Simulation summary

a (001)-oriented MgRhIn2 surface [Cmcm] (t_film = 16.8 Å) was studied in HSE, where its average DOS within approximately ±0.2 eV of the Fermi level equals 0.409 states/eV per atom.

Within DFT-LDA, tin at the gallium position (Sn_Ga) in TaV2Ga [P4/mmm] (with 12.5% tin) is found to have an average DOS within approximately ±0.4 eV of the Fermi level of 0.894 states/eV per atom.

Within HSE, a (11-20)-oriented MnCuGa surface [P6_3/mmc] (t_film = 8.2 Å) (remark: doubtful: it includes the strain energy of another functional's geometry) is found to have a surface energy σ of 1.2 J/m2.

A neutral Mn interstitial in TiMnGaC [P63mc] (32-atom cell) was studied in GGA-PBEsol, where its maximum host-atom displacement Δr_max equals 1.744 angstrom.

Within r²SCAN, SrCaPtCuAl4 [Pm] is found to have an average bond length from Ca to its 15 closest atoms of 3.414 angstrom.

Fe2Co2Al [R-3m] was studied in DFT-LDA, where its net magnetic moment μ equals 1.4 μB/atom.

Within HISS, the (100) surface of AgCd2GaSe4 [I-42m] (15.0 Å film) is found to have a CBM depth below vacuum of 4.9 eV.

Mn2Ta2O7 [C2/m] was studied in GGA-PBEsol (remark: not the ground state), where its directional harmonic mean hole mass ⟨1/mh*⟩⁻¹ equals 1.673 m_0 and its largest local magnetic moment (spin contribution) equals 4.162 μ_B.

Within r2SCAN+SOC, a (110)-oriented Ag4CuZn5 surface [P4/mmm] (t_film = 8.3 Å) (remark: doubtful) is found to have an average DOS within approximately ±0.2 eV of the Fermi level of 0.207 states/eV per atom.

a (11-20)-oriented CoCu5Al surface [R3m] (t_film = 3.8 Å) was studied in r²SCAN, where its net magnetic moment μ equals 0.3 μB/atom.

Within r²SCAN, V8Ni [I4/mmm] is found to have an a-axis length of 8.749 angstrom and a c lattice constant of 3.028 angstrom.

Ag3Sc2AlO6 [C2/m] was studied in HISS, where its median of the optical transition energies equals 7.764 eV.

a (100)-oriented CuIn2PSe2 surface [I-4m2] (t_film = 10.3 Å) was studied in MS0 (remark: doubtful: it includes the strain energy of another functional's geometry), where its surface energy σ equals 0.5 J/m2.

Mo substituting for Ru in NbRuPt2 [P4/mmm] (1 in 8) was studied in GGA-PBEsol, where its average DOS within approximately ±0.4 eV of the Fermi level equals 0.616 states/eV per atom.

Palladium at the silver position (Pd_Ag) (next to 10 Ag and 2 Ni) in NiAg8 [I4/mmm] (1 out of 24) was studied in r²SCAN, where its substitutional energy equals -0.3 eV.

V6CrOs3Ru2 [Immm] was studied in HSE, where its average DOS within approximately ±0.4 eV of the Fermi level equals 0.819 states/eV per atom and its mixing energy relative to V6CrRu5 and V6CrOs5 in the Immm structure equals -10.96 meV/atom.